(001)-oriented monoclinic HfO2 after surface hydroxylation (7.6 × 10¹⁴ OH/cm² in bridging sites), surface O atom (bonded to 2 Hf, and to Hf of the adsorbate; 0.2 Å below the adsorbate-free surface's top heavy atom) beside the adsorbed product of the step O-Hf(NEtMe)3* + H2O → O-Hf(NEtMe)2(OH)* + HNEtMe (earlier: Hf(NEtMe)4 binds at O-H and loses NEtMe as HNEtMe), coverage 0.95 per nm² by r²SCAN+rVV10 (remark: the product may have lower forms) => minimum bond distance r_min(O–Hf) 2.02 Å, maximum bond distance r_max(O–Hf) 2.10 Å, r(O_surf–Hf_ads) 2.21 Å
InGaZnO4 (amorphous), O atom (bonded to 3 In and 1 Zn at 2.04 to 2.20 Å), defect-free, quenched sample 3 by LAK on r²SCAN geometries (remark: such values missed their lab check; a learned potential made the glass) => C_Q (e²qQ/h) of ¹⁷O 1.45 MHz
bare Pt(111), tricarbonyl(trimethylenemethane)ruthenium adsorbed on a full inhibitor layer of aniline (bound by aniline → aniline*; 1.8 per nm²), 1.67 nm² cell by transition-state theory on optB88-vdW//r²SCAN+rVV10 (remark: not checked against measurements; it binds more strongly between the inhibitors; rates may be too high at low temperature; with estimated vibrations) => Arrhenius Ea for molecular desorption at 250 °C 0.67 eV, log10 of the rate coefficient for molecular desorption in s⁻¹ at 150 °C 9.5, log10 of the rate coefficient for molecular desorption in s⁻¹ at 250 °C 11.1, log10 of the rate coefficient for molecular desorption in s⁻¹ at 350 °C 12.1
bare NiSi(010), in the setting Pnma, whose b is the shortest axis, Al atom (bonded to 3 C, and to 2 Ni of the surface) of intact adsorbed AlMe3, coverage 0.89 per nm² by PBEsol ΔSCF on r²SCAN+rVV10 geometries (remark: not checked against measurements; the thin slab distorts; the surface is metastable, as it has a lower form; at best metastable, as a reacted form is lower) => core-level Al 2p3/2 binding-energy shift (relative to Al bonded to 3 C in gaseous AlMe3, after adding the adsorbate-free surface's work function) -1.73 eV
gaseous In(vinyl)3, name: trivinylindium by ωB97X-D3(BJ) => zero-point energy 3.411 eV
gas-phase dissociation Mo(O2CH)3⁻ → Mo(O2CH)2⁻ (rearranged) + O2CH by ωB97M-V//ωB97X-D3(BJ) (remark: not checked against measurements; a ground state's spin is unsure) => reaction energy for dissociation at 0 K 4.81 eV
clean Cu(111), ordered monolayer of the carboxylic acid C12H24O2 (R-COOH → RCOO* + ½ H2, R = undecyl), 3.64 molecules per nm², 1 per cell by r²SCAN+rVV10 on rev-vdW-DF2 geometries (remark: not checked against measurements) => energy change per molecule on reaction of the gas with the uncoated surface (negative if energy is released) -1.64 eV, bare-substrate work function 4.95 eV
4H-SiC, F substituting for C complexed with a vacant Si site, on the hexagonal site of C and the quasi-cubic site of Si, net spin 0 μB at charge -1 and 1 μB at charge -2, in a metastable form at charge -2 by HSE06 (remark: other motions may carry the capture; such barriers missed their lab check, and real ones can be far lower) => Eb (Marcus), hole capture, q = -2 2.08 eV
the Σ81 (778)[1-10] symmetric tilt grain boundary in bcc W by RPBE (remark: not checked against measurements) => W_sep 4.53 J/m2
an interstitial O2 molecule in amorphous In-Ga-Zn oxide (In:Ga:Zn = 5:1:6), mean over sites beside voids, Fermi level at the conduction band minimum, against O2 gas by HISS (remark: a learned potential made the glass; not checked against measurements, and a related check on crystals missed; without dispersion) => charged-state formation energy (q = 0) 1.19 eV, charged-state formation energy (q = -1) 0.01 eV, charged-state formation energy (q = -2) -0.70 eV
polar Pca2₁ Hf0.5Zr0.5O2 containing Sr on 3.12% of cation sites together with compensating O-site vacancies on 1.56% of O sites, (111) film at -2% biaxial strain, one quasi-random Zr16Hf15SrO63 cell, single domain, axis 1 the long one and 3 along the polarization as counted from fluorite by r2SCAN (remark: not checked against measurements) => stiffness tensor element c44 90 GPa, stiffness tensor element c55 89 GPa, stiffness tensor element c66 123 GPa
gas-phase dissociative electron attachment e⁻ + Zr(OMe)2 → Zr(OMe) + OCH3⁻ by B2GP-PLYP-D3(BJ)//ωB97X-D3(BJ) (remark: not checked against measurements; a ground state's spin is unsure; spin-contaminated) => thermochemical reaction threshold ΔE(0 K) 3.48 eV
OH-terminated α-cristobalite SiO2(101) with 4.9 single Si-OH groups per nm², gain peak (mostly the O-H stretch of OH bonded to Si; the lower in wavenumber of 2 such) in the infrared difference spectrum (after less before, reacting groups only, field normal to the surface, 20 cm-1 line width) of the step O-H* + SiH2I2 → O-SiH2I* + HI, 1.6 nm² cell by r²SCAN+rVV10 (remark: not checked against measurements; the product may have lower forms) => height-matched single-line IR intensity gained per simulation cell 110 km/mol
a shorted capacitor of wurtzite AlN (0001) between Pt(111) electrodes, 10 cation planes thick, fcc Pt strained to fit the film, abrupt single-domain model by LDA on r²SCAN+rVV10 geometries (remark: not checked against measurements; an electrode reconstructed) => through-thickness electric field in the film (positive along P, negative against it) 0.0 MV/cm
NH3 adsorbed on fluorinated bixbyite In2O3(111), with 10.1 F per nm², coverage 0.56 per nm², intact by HSE06-D3//r²SCAN+rVV10 (remark: not checked against measurements; one of several forms of this termination; a bond of the surface opens) => binding energy to the surface (negative if bound) -1.77 eV
gas-phase reaction AlH2(OMe) → AlH + MeOH by transition-state theory on ωB97M(2)//PBE0-D3(BJ) (remark: not checked against measurements) => log10 of the high-pressure-limit rate constant in s⁻¹ at 200 °C -19.7, log10 of the high-pressure-limit rate constant in s⁻¹ at 300 °C -13.9, log10 of the high-pressure-limit rate constant in s⁻¹ at 400 °C -9.8
H–Si(100)(2×1) with one Si–H bond per dimer atom, Cl atom (in ClOS; bonded to S) of reacted SOCl2 (split into ClOS (on Si) and Cl (on Si)), coverage 0.85 per nm² by PBEsol ΔSCF on r²SCAN+rVV10 geometries (remark: not checked against measurements; other products may be lower; less sure, as electrons probably drifted into a level that the hole pulls down) => Cl 2p3/2 binding energy shift relative to Cl bonded to S in gas-phase SOCl2 -2.03 eV
bare CoSi2(111), ending in a Si-Co-Si trilayer, S atom (in F3S; bonded to 3 F, and to Co of the surface) of reacted SF6 (split into F3S (on Co) and 3 × F (on Si)), coverage 0.91 per nm² by PBEsol ΔSCF on r²SCAN+rVV10 geometries (remark: not checked against measurements; other products may be lower) => ΔBE(S 2p3/2) vs. S bonded to 6 F in gas-phase SF6, after adding the work function Φ of the adsorbate-free surface -7.06 eV
clean TiN (100) facet, reaction [C5H7O2]* + Ru(tmm)(CO)3 → [C5H7O2]Ru(tmm)(CO)2* + CO (Ru(tmm)(CO)3 = tricarbonyl(trimethylenemethane)ruthenium) at a full inhibitor layer of acetylacetone (enol) (bound by Hacac → C5H7O2* + ½ H2; 3.4 per nm²), less one molecule per cell,, 1.78 nm² cell, gas at 10 Pa by transition-state theory on r²SCAN+rVV10 (remark: not checked against measurements; a structure isn't fully relaxed; from a constrained structure, not a true saddle; its electronic state is in doubt; with estimated vibrations) => Arrhenius activation energy for reaction from the adsorbed state (250 °C) 2.25 eV, log10 of the first-order pre-exponential factor for reaction of the adsorbed species in s⁻¹ at 250 °C 11.0, log10 of the rate constant from the adsorbed state in s⁻¹ at 250 °C -10.7
ThCr2Si2-type SrCo2Si2, r2SCAN structure by PBEsol => ρ₀λ product along a (constant mean free path approximation) 19.9 ×10⁻¹⁶ Ω m², ρ₀λ product along c (constant mean free path approximation) 16.7 ×10⁻¹⁶ Ω m², ρλ product (constant mean free path, from the direction-averaged conductivity) 18.7 ×10⁻¹⁶ Ω m²
reaction Rh(acac)(cod)* → Rh(cyclo[CH2CH2CHCHCH2CHCHCH])(acac)* + H* on Rh(111) precovered with 5.7 NH per nm², 1.57 nm² cell, acac: acetylacetonate, cod: 1,5-cyclooctadiene by harmonic transition-state theory on r²SCAN+rVV10//rev-vdW-DF2 (remark: the same calculation in rev-vdW-DF2 missed its lab check on clean surfaces' barriers; the slab's lower magnetic state isn't used; may be too fast, as any rise to the separated fragments isn't counted) => log₁₀ of the forward rate constant kf (s⁻¹) at 200 °C 1.4, log₁₀ of the forward rate constant kf (s⁻¹) at 300 °C 3.0, log₁₀ of the forward rate constant kf (s⁻¹) at 400 °C 4.2, common logarithm of the reaction probability per surface collision from the gas phase at 300 °C, layer blocking not included -2.3
single gas-phase pair of neutral Mg and Hf atoms, lowest electronic state found, head-on collision, by centre-of-mass energy by scalar-relativistic r²SCAN (remark: not checked against measurements; lacks spin-orbit coupling, which matters here) => minimum approach distance at an energy of 1 eV 2.267 Å, minimum approach distance at an energy of 3 eV 2.008 Å, minimum approach distance at an energy of 10 eV 1.637 Å, minimum approach distance at an energy of 30 eV 1.320 Å, minimum approach distance at an energy of 100 eV 1.014 Å
a single Ru adatom on Ru(0001) with Ta in a quarter of its top layer by r²SCAN+rVV10 (remark: functionals disagree on its spin; the added element's arrangement is assumed) => minimum adatom–Ru distance at the TS of the lowest-barrier hop 2.35 Å, transition-state height above the clean surface's topmost atom, for the lowest-barrier hop 1.84 Å, q_Bader at the saddle point of the easiest hop -0.26 e, adatom spin moment magnitude (Hirshfeld) at the lowest-barrier hopping saddle point 1.23 Bohr magnetons
SnO2 anatase, stress-free, space group I41/amd by r²SCAN+rVV10 (remark: not checked against measurements) => average distance from Sn to its bonded neighbors 2.059 Å, effective co-ordination number of tin 6
amorphous Al2O3 on ZnO(11-20), Zn atom (bonded to 4 O at 1.98 to 2.07 Å; 0.5 Å into the ZnO from the interface) in a stack by PBEsol ΔSCF on HSE06 geometries (remark: atoms' shifts narrowly missed their lab check; one small model of the interface) => Zn 2p chemical shift from the average binding energy in the bulk-like region of the ZnO 0.34 eV, ΔEB(Zn 2p, initial state) relative to the ZnO interior mean 0.11 eV, final-state (relaxation) component of the Zn 2p chemical shift referenced to the mean peak position inside the ZnO 0.23 eV
a 6-atom Ir cluster on graphene, unreacted with the surface by r²SCAN+rVV10 (remark: this method missed its lab check) => energy of the heaped or upright form less the flat-lying form -1.04 eV
Cu2O(100) with 5.6 bridging OH per nm² (a model of copper's native oxide), reaction O-H* + MoCl5 → O-MoCl4* + HCl at a full inhibitor layer of (dimethylamino)trimethylsilane (bound by SiMe3(NMe2) + H* → SiC3H9* + C2H7N; 2.8 per nm²), 1.43 nm² cell, gas at 10 Pa by transition-state theory on rev-vdW-DF2//r²SCAN+rVV10 (remark: not checked against measurements; an unconfirmed saddle; its electronic state is in doubt; the adsorbed precursor is ionized, so this holds only at about one per cell; with estimated vibrations) => lg(r_net / s⁻¹) per site, competing pathways excluded, T = 250 °C -15.2, lg(r_net / s⁻¹) per site, competing pathways excluded, T = 400 °C -11.8, lg(r_net / s⁻¹) per site, competing pathways excluded, T = 550 °C -9.6
amorphous multicomponent oxide with In, Ga and Zn cations in a mole ratio of 1:2:1, Zn atom (bonded to 4 O; to 5 O without the defect; 3.51 Å from the defect) at an O vacancy (charge 0; the missing O was bonded to 1 In, 2 Ga and 1 Zn; nearest metals Ga at 1.6 Å, In at 1.6 Å, Zn at 1.9 Å, Ga at 3.2 Å and Ga at 3.2 Å) by HSE06 on r²SCAN geometries (remark: such values missed their lab check; a learned potential made the glass; includes a lasting rearrangement of the glass; the sign means little, as η is near 1) => ⁶⁷Zn quadrupolar coupling constant C_Q 26.0 MHz
(110) surface of molybdenum with a 2×1 superstructure of oxygen in threefold hollows at half-monolayer coverage, Cl atom (in Cl3Hf; bonded to Hf, and to Mo of the surface) of the adsorbed product of the step HfCl4 → HfCl3* + Cl*, coverage 0.89 per nm² by RPBE ΔSCF on r²SCAN+rVV10 geometries (remark: its lab check passed, but had no case like this; the product may have lower forms) => Fermi-referenced Cl 2p3/2 XPS binding energy calibrated to a single measured peak 199.15 eV
formation of [Ca(NH2OH)(H2O)7]²⁺ from [Ca(H2O)9]²⁺ and NH2OH with release of 2 H2O in aqueous solution, ligand, in any protonation state: hydroxylamine by PBE0-D3(BJ)/SMD//B3LYP-D4 with no outer waters (remark: the same calculation in ωB97M-V/SMD missed its lab check; the method's mean absolute error on like measurements is 8.8 log units) => lg K for complex formation at 25 °C 2.2
gas-phase reaction RhCl(CO)2 → Rh(CO)2 + Cl by ωB97M-V//PBE0-D3(BJ) (remark: not checked against measurements) => ΔrH(298 K) 359.8 kJ/mol
surface reaction RhCl(PF3)2(ads) + AlH2(ads) → Rh(PF3)2(ads) + AlH2Cl(ads) on Al/Rh-terminated RhAl(110) by harmonic transition-state theory on RPBE//rev-vdW-DF2 (remark: the barrier may be far too high, as the path may not begin at the reactant's lowest pose; no saddle was found on the path) => log10 of the site-normalized forward rate constant in s⁻¹ at unit coverages, 200 °C 4.8, log10 of the site-normalized forward rate constant in s⁻¹ at unit coverages, 300 °C 6.3, log10 of the site-normalized forward rate constant in s⁻¹ at unit coverages, 400 °C 7.4, log₁₀(k_−1/s⁻¹), reverse step, per site with θ = 1 for each reacting adsorbate, T = 300 °C -8.7